Computed values

Calculations on CaIn2SiO6 in Cc (at 8 GPa) with mBJ yield a calculated smallest direct gap of 4.193 eV.